DFT results

At the r²SCAN+rVV10 level, the reaction Zn(C2H5)2(g) → ZnC2H5* + C2H5* (dissociative adsorption; ZnC2H5 goes to the N atom and C2H5 to the Al atom) at two bonded surface atoms (bare Al and bare N) on AlN(10-10) (clean surface) (simulation box cross-sectional area: 1.23 nm2) shows a d(Zn–N) of the new bond in the product of 1.86 angstrom and a d(C–Al) of the new bond in the product of 2.00 angstrom.